{"compound": "I₂SiY₂", "space_group": "P3̄m1", "method": "r²SCAN+rVV10", "electron effective mass [m_e]": 0.32}
{"compound": "Ca₂O₇SrTi₂", "space_group": "P4₂/mnm", "method": "DFT-r2SCAN", "electron effective mass [m_e]": 0.72}
{"compound": "BiKO₈Te₂", "space_group": "C2/c", "method": "DFT-r2SCAN", "electron effective mass [m_e]": 0.88}
{"compound": "SrCaGe2O6", "space_group": "C2/c", "method": "DFT-r2SCAN", "electron effective mass [m_e]": 0.45}
{"compound": "BaNbO₆SrY", "space_group": "F4̄3m", "method": "DFT-r2SCAN", "electron effective mass [m_e]": 0.77}
{"compound": "Ba₃N₂NiO", "space_group": "P4/mmm", "method": "DFT-r2SCAN", "electron effective mass [m_e]": 0.69}
{"compound": "alpha-Hg₂MoO₄", "method": "r²SCAN+rVV10", "electron effective mass [m_e]": 0.64}
{"compound": "FeNaNbS₃", "space_group": "P2₁/m", "method": "DFT-r2SCAN", "electron effective mass [m_e]": 0.78}
{"compound": "AsGeSe", "space_group": "C2/m", "method": "r²SCAN+rVV10", "electron effective mass [m_e]": 0.45}
{"compound": "BaSr2PbBr8", "space_group": "Pmmm", "method": "r²SCAN+rVV10", "electron effective mass [m_e]": 1.30}
{"compound": "AcF₆H₃", "space_group": "R3m", "method": "DFT-r2SCAN", "electron effective mass [m_e]": 0.61}
{"compound": "AmCNa₂O₇P", "space_group": "P2₁/m", "method": "DFT-r2SCAN", "electron effective mass [m_e]": 14.00}
{"compound": "C₁₀H₁₂N₂O₁₀Zn₂", "space_group": "P2₁/c", "method": "r²SCAN+rVV10", "electron effective mass [m_e]": 46.00}
{"compound": "NdO₄Sm", "space_group": "Cm", "method": "DFT-r2SCAN", "electron effective mass [m_e]": 0.99}
{"compound": "CsAgCdTe2", "space_group": "I-4m2", "method": "r²SCAN+rVV10", "electron effective mass [m_e]": 0.21}
{"compound": "NbVO5", "space_group": "P4/nmm", "method": "DFT-r2SCAN", "electron effective mass [m_e]": 1.00}
{"compound": "Ca₂CrN₃", "space_group": "P1̄", "method": "DFT-r2SCAN", "electron effective mass [m_e]": 1.80}
{"compound": "AgBr₆K₃Rb₂", "space_group": "C2/m", "method": "r²SCAN+rVV10", "electron effective mass [m_e]": 0.42}
{"compound": "Ta2Co2InSb", "space_group": "I-42d", "method": "DFT-r2SCAN", "electron effective mass [m_e]": 1.20}
{"compound": "Ti2Ni2InBi", "space_group": "I-42d", "method": "DFT-r2SCAN", "electron effective mass [m_e]": 0.94}
{"compound": "KMnCrCl6", "space_group": "P-31c", "method": "r²SCAN+U+rVV10", "electron effective mass [m_e]": 25.00}
{"compound": "F₂OV", "space_group": "P1", "method": "r²SCAN+U", "electron effective mass [m_e]": 16.00}
{"compound": "Al₂SnTe", "space_group": "I4̄2d", "method": "r²SCAN+rVV10", "electron effective mass [m_e]": 0.42}
{"compound": "Pa2MgSb2N2", "space_group": "C2/m", "method": "DFT-r2SCAN", "electron effective mass [m_e]": 2.20}